Formula & Symmetry & System & Theory & Remark & Static dielectric constant \\
\hline
triclinic ScSeTe & P-1, no. 2 & - & r2SCAN meta-GGA & doubtful & 21.6 \\
triclinic SrC2 & P-1, no. 2 & started as P-1 (form 1) & GGA-PBEsol & - & 9.3 \\
orthorhombic AlGaPAs & Pmm2, no. 25 & +1.5% biaxial strain in the (100) plane & GGA-PBEsol & doubtful & 12.8 \\
trigonal Cu3FrS2 & P-3m1, no. 164 & - & GGA-PBEsol & - & 7.2 \\